Simulation summary

CaCu2O4 [Pmna, orthorhombic] | SevenNet-0+D3(BJ) (machine-learned potential) | formation energy -1.30 eV/atom
Ba5Bi3 [P63/mcm, hexagonal], substitutional lanthanum impurity at the barium site (La_{Ba}) (14-fold site), substitution level 1/20 | GGA-PBEsol | density of states within about 0.4 eV of the Fermi level 0.637 states/eV per atom
CaIrAl5Ga [P4mm, tetragonal] | GGA-PBEsol | formation energy -0.46 eV/atom
HfSn2Se6 [R-3, rhombohedral], substitutional tellurium impurity at the selenium site (Te_{Se}), substitution level 1/24 | HSE06+D3(BJ) (remark: doubtful: it includes the strain energy of another functional's geometry) | substitution energy 0.64 eV
(100) RhPt2Zn surface [I4/mmm, tetragonal], 7.7 Å thick | r²SCAN | work function 5.11 eV
MgSe2 [C2/m] | MACE-MPA-0 (machine-learned potential) | volume 25.2 Å³/atom
Ta4Mo3 [P6/mmm, hexagonal] | OFR2 | formation energy 0.00 eV/atom
CuSiO3 [Pmma, orthorhombic], substitutional carbon impurity at the oxygen site (C_{O}) (2-fold site), substitution level 1/24 | GGA-PBEsol (remark: not the ground state; doubtful: it includes the strain energy of another functional's geometry) | substitution energy 7.02 eV
TaNi2Te2 [Pnma, orthorhombic], ultrathin sheet, layer count 1 | DFT-LDA | density of states within about 0.2 eV of the Fermi level 0.518 states/eV per atom
Pt3Al [P4/mbm, tetragonal] | AM05 | density of states within about 0.4 eV of the Fermi level 0.542 states/eV per atom
Ga7AsSb6 [Imm2, orthorhombic], substitutional tellurium impurity at the antimony site (Te_{Sb}) (site 3 of 3), substitution level 1/12 | DFT-LDA (remark: doubtful: it includes the strain energy of another functional's geometry) | substitution energy 0.24 eV
PdCd, slab model of the (110) surface, roughly 11 Å in thickness, outermost Cd sites occupied by Ag | r²SCAN | calculated band gap 0.00 eV
CsAlTe2 [C2/c, monoclinic], substitutional selenium impurity at the tellurium site (Se_{Te}), substitution level 1/24 | HSE | calculated widest gap near the Fermi level 2.857 eV | calculated gap between filled and empty levels 2.857 eV
LaAg2Al2 [Cmme, orthorhombic], substitutional gold impurity at the silver site (Au_{Ag}) (4-fold site), substitution level 1/12 | r²SCAN | substitution energy -1.03 eV
YAg2Al [Fm-3m], (110) surface, 11.9 Å film | HISS | work function 3.63 eV
(110) Y4Au3Zn surface [P4/mmm, tetragonal], 7.5 Å thick | r²SCAN | surface energy 1.12 J/m2
CdAlCl4 [P-1, triclinic], ultrathin sheet, layer count 1 | HSE06+D3 | electron affinity 3.05 eV
LaPd4Se2 [P42/mnm, tetragonal], substitutional sulfur impurity at the selenium site (S_{Se}), substitution level 1/8 | TM (remark: doubtful: it includes the strain energy of another functional's geometry) | substitution energy -0.05 eV
IrPt [P4/nmm, tetragonal] | HSE | calculated band gap 0.00 eV
HfNb3V2N6 [P3m1], neutral N vacancy (site 1 of 6), 48-atom cell, from the pure elements | rMS-RPBEl (remark: doubtful: it includes the strain energy of another functional's geometry) | formation energy 1.98 eV
BaLaNSe [Pca21] | HSE | calculated band gap 2.18 eV
MnPtCuAl, (110) film, about 11 Å thick, with Ga for the outermost Al | HISS | work function 4.59 eV
Cd4SnGeO8 [C2/m, monoclinic], neutral hydrogen in an interstitial position (H_{i}), supercell size: 28 atoms | BEEF-vdW | calculated widest gap near the Fermi level 0.315 eV | calculated gap between filled and empty levels 0.000 eV
TiNbMo5 [Fmm2, orthorhombic], substitutional chromium impurity at the molybdenum site (Cr_{Mo}) (site 4 of 5), 5% Cr-doped | r2SCAN+rVV10 | density of states within about 0.4 eV of the Fermi level 0.784 states/eV per atom
Bi2SSeI2, substitutional tellurium impurity at the iodine site (Te_{I}) (site 2 of 2) in a sheet, substitution level 1/12 | BLYP (remark: doubtful: it includes the strain energy of another functional's geometry) | substitution energy 1.63 eV
Sr2Ir3O8 [C2/m, monoclinic], substitutional nitrogen impurity at the oxygen site (N_{O}) (site 3 of 3), substitution level 1/16 | r²SCAN | substitution energy 2.78 eV
CaMg8Al4 [C2/m, monoclinic], neutral vacant magnesium site (Va_{Mg}) (12-fold site), supercell size: 26 atoms | GGA-PBEsol | density of states within about 0.4 eV of the Fermi level 0.423 states/eV per atom
NaCa3Bi2H [Immm], (100) surface, 11.5 Å film | DFT-LDA (remark: doubtful: it includes the strain energy of another functional's geometry) | surface energy 0.96 J/m2
Ni2In3 [P-3m1, trigonal], substitutional tantalum impurity at the indium site (Ta_{In}) (6-fold site), substitution level 1/18 | r2SCAN+SOC (remark: doubtful) | substitution energy 0.84 eV
Mo3ReS6Se2 [Pmm2, orthorhombic], neutral vacant sulfur site (Va_{S}) (next to 2 Mo and 1 Re), relative to the pure elements, supercell of 24 atoms | PET-OMat-S (machine-learned potential) (remark: doubtful: it includes the strain energy of another functional's geometry) | formation energy 1.90 eV
MnFeGa [I4mm] | GGA-PBEsol | calculated band gap 0.00 eV
As2Se3 [P-3m1, trigonal], ultrathin sheet, 3 monolayers | r2SCAN+D3(BJ) | hole mass (harmonic mean over directions) 0.477 m_e